DFT results

wurtzite AlN in P63mc, Ge on Al's site next to Ge on Al's site, charge +1, spin 1/2, about Cs symmetry, nucleus: N with 3 Al at 1.87 to 1.91 Å and 1 Ge at 1.96 Å, 1.96 Å from the atom with the most spin by PBEsol on HSE06 geometries (remark: this charge is never the stable one) -> isotropic ¹⁴N hyperfine coupling a 59.3 MHz, axial ¹⁴N hyperfine coupling b (A∥ = a + 2b) 5.22 MHz, quadrupole coupling eQVzz/h of ¹⁴N 1.56 MHz, net spin on the atom (in its Voronoi cell) 0.120 electrons